Computed values

DyBi2O4I in P4/mmm, Sn on Bi's site; hybrid DFT (HSE06) (remark: 4f levels left out); (1+/0) charge transition level above the VBM: 0.82 eV; (1+/0) charge transition level below the CBM: 1.35 eV; (0/1-) charge transition level above the VBM: 1.17 eV; (0/1-) charge transition level below the CBM: 1.00 eV
rocksalt BaO, H_i; r²SCAN with HSE06 band edges; (1+/1-) charge transition level above the VBM: 2.75 eV; (1+/1-) charge transition level below the CBM: 0.57 eV
wadeite (K2ZrSi3O9), H_i; hybrid DFT (HSE06); (1+/1-) charge transition level above the VBM: 4.54 eV; (1+/1-) charge transition level below the CBM: 2.14 eV
LaAsO4 in I41/a, interstitial H; r²SCAN with HSE06 band edges; (1+/1-) charge transition level above the VBM: 4.23 eV; (1+/1-) charge transition level below the CBM: 2.04 eV
2H-WSe2 in P63/mmc, No. 194, Ga_W; DD-RSH-CAM (remark: further charges may be stable); (0/1-) charge transition level above the VBM: 0.59 eV; (0/1-) charge transition level below the CBM: 0.93 eV
Al3BC3 in P63cm, Al on B's site, site 4b at 1/3 2/3 0.26; r²SCAN with HSE06 band edges (remark: further charges may be stable); (0/2-) charge transition level above the VBM: 2.11 eV; (0/2-) charge transition level below the CBM: 0.46 eV
chalcopyrite MgSnAs2, As_Sn; hybrid DFT (HSE06); (1+/0) charge transition level above the VBM: 1.04 eV; (1+/0) charge transition level below the CBM: 0.26 eV
ErPO4 in I41/amd, No. 141, O_i; hybrid DFT (HSE06) (remark: 4f levels left out); (1+/0) charge transition level above the VBM: 0.96 eV; (1+/0) charge transition level below the CBM: 7.13 eV; (0/1-) charge transition level above the VBM: 3.92 eV; (0/1-) charge transition level below the CBM: 4.16 eV; (1-/2-) charge transition level above the VBM: 4.43 eV; (1-/2-) charge transition level below the CBM: 3.65 eV
SrSb2F12 in P-1, No. 2, Si_Sb; hybrid DFT (HSE06) (remark: further charges may be stable); (0/1-) charge transition level above the VBM: 2.46 eV; (0/1-) charge transition level below the CBM: 4.78 eV
wurtzite GaN, S_N-N_i; DFT (r2SCAN); (1+/0) charge transition level above the VBM: 0.64 eV
ordered Hg0.5Cd0.5O in C2/m, No. 12, In_Cd; DD-RSH-CAM (remark: The perfect crystal gains by a distortion that a defect or a carrier set off in another calculation, so it is probably unstable at 0 K, and these numbers are for the undistorted form); (1+/0) charge transition level above the VBM: 2.80 eV; (1+/0) charge transition level below the CBM: 0.07 eV
β-Si3N4 in P63/m, No. 176, B_Si-V_N; DFT (r2SCAN) (remark: B_Si–v_N(-2) has rearranged away from the named sites; B_Si–v_N(-4) can rearrange into a lower defect; the host may rearrange around B_Si–v_N(-4); B_Si–v_N(-4) may not be converged); (2-/4-) charge transition level above the VBM: 5.11 eV
brookite (TiO2), Nb_Ti; hybrid DFT (HSE06) (remark: further charges may be stable); (1+/0) charge transition level above the VBM: 3.78 eV; (1+/0) charge transition level below the CBM: 0.09 eV [expt.: TiO2 (phase not stated): defect level below the conduction band 0.05 eV (for Nb, donor, approximate ionization energy)]
ScWN3 in P21/m, No. 11, V_N, Wyckoff position 2e at (0.78, 0.25, 0.76); DD-RSH-CAM (remark: further charges may be stable); (3+/2+) charge transition level above the VBM: 1.87 eV; (3+/2+) charge transition level below the CBM: 1.03 eV; (2+/1+) charge transition level above the VBM: 2.07 eV; (2+/1+) charge transition level below the CBM: 0.84 eV
Cu2B2SeS3 in C2, F on Se's site; r²SCAN with HSE06 band edges; (1+/0) charge transition level above the VBM: 1.53 eV; (1+/0) charge transition level below the CBM: 1.04 eV; (0/1-) charge transition level above the VBM: 1.82 eV; (0/1-) charge transition level below the CBM: 0.75 eV; (1-/2-) charge transition level above the VBM: 2.39 eV; (1-/2-) charge transition level below the CBM: 0.18 eV
Cd3O2S in Cc, Li on Cd's site, site 4a at 0.06 0.4 0.04; hybrid DFT (HSE06); (0/1-) charge transition level above the VBM: 0.44 eV; (0/1-) charge transition level below the CBM: 0.70 eV
Sr2GeO4 in P21/c, Cl on O's site, site 4e at 0.14 0.17 0.14; DD-RSH-CAM; (1+/1-) charge transition level above the VBM: 5.92 eV; (1+/1-) charge transition level below the CBM: 1.57 eV
SrZnAsF in P4/nmm, No. 129, Li_Sr; r²SCAN with HSE06 band edges; (0/1-) charge transition level above the VBM: 0.04 eV; (0/1-) charge transition level below the CBM: 1.46 eV
KAg5S3 in P-62c, S vacancy, site 6h at 0.09 0.87 0.25; r²SCAN with HSE06 band edges (remark: further charges may be stable); (1+/0) charge transition level above the VBM: 0.35 eV; (1+/0) charge transition level below the CBM: 0.86 eV
Sr7Hf(BO3)6 in R-3, No. 148, N_O, 18f site at (0.04, 0.16, 0.38); r²SCAN with HSE06 band edges; (1+/0) charge transition level above the VBM: 0.70 eV; (1+/0) charge transition level below the CBM: 5.42 eV; (0/1-) charge transition level above the VBM: 2.33 eV; (0/1-) charge transition level below the CBM: 3.79 eV
alpha-CuAlCl4, Al_Cu; hybrid DFT (HSE06) (remark: further charges may be stable); (2+/0) charge transition level above the VBM: 1.59 eV; (2+/0) charge transition level below the CBM: 2.90 eV
15R-SiC in R3m, No. 160, Si_C, site 3a: 0 0 0.05; hybrid DFT (HSE06); (1+/0) charge transition level above the VBM: 0.37 eV; (1+/0) charge transition level below the CBM: 2.49 eV
ZnBeSe2 in I-42d, No. 122, Zn_Se; hybrid DFT (HSE06); (1-/2-) charge transition level above the VBM: 3.23 eV; (1-/2-) charge transition level below the CBM: 0.38 eV
Zn3BeO4 in Pmn21, No. 31, O_i; r²SCAN with HSE06 band edges (remark: further charges may be stable); (1+/0) charge transition level above the VBM: 0.93 eV; (1+/0) charge transition level below the CBM: 2.55 eV; (0/2-) charge transition level above the VBM: 3.10 eV; (0/2-) charge transition level below the CBM: 0.38 eV
Mg3SeS2 in Immm, No. 71, vanadium dopant on a magnesium site, crystallographic site 4i, (x, y, z) = (0, 0, 0.33); r²SCAN with HSE06 band edges; (2+/1+) charge transition level above the VBM: 0.15 eV; (2+/1+) charge transition level below the CBM: 3.07 eV; (1+/0) charge transition level above the VBM: 1.11 eV; (1+/0) charge transition level below the CBM: 2.11 eV
c-In2O3, O_i-O_i; DFT (r2SCAN); (2+/1+) charge transition level above the VBM: -0.03 eV; (1+/0) charge transition level above the VBM: 0.59 eV; (0/2-) charge transition level above the VBM: 1.57 eV
monoclinic GaTe in C2/m, Br on Te's site, site 4i at 0.04 0 0.33; r²SCAN+rVV10 with HSE06 band edges; (1+/1-) charge transition level above the VBM: 1.04 eV; (1+/1-) charge transition level below the CBM: 0.64 eV
baddeleyite-type HfO2, Si_Hf; PBE0 (remark: some electrons of Si_Hf(-2) may be the host's own); (1-/2-) charge transition level above the VBM: 5.39 eV
ordered Ga0.5Al0.5P in I-42d, No. 122, Si_Al; DD-RSH-CAM; (1+/0) charge transition level above the VBM: 2.36 eV; (1+/0) charge transition level below the CBM: 0.05 eV
Ba3Ir(CN)3 in P63/m, No. 176, V_C; hybrid DFT (HSE06); (2+/1+) charge transition level above the VBM: 0.03 eV; (2+/1+) charge transition level below the CBM: 1.11 eV; (1+/0) charge transition level above the VBM: 0.18 eV; (1+/0) charge transition level below the CBM: 0.95 eV; (0/1-) charge transition level above the VBM: 0.61 eV; (0/1-) charge transition level below the CBM: 0.53 eV
Cd3Te2Se in Cc, No. 9, V_Se; DD-RSH-CAM; (2+/0) charge transition level above the VBM: 1.07 eV; (2+/0) charge transition level below the CBM: 0.80 eV
orthorhombic Ru2Ge3, Sb_Ge, 8d: 0.07, 0.22, 0.96; hybrid DFT (HSE06); (1+/0) charge transition level above the VBM: 0.87 eV; (1+/0) charge transition level below the CBM: 0.00 eV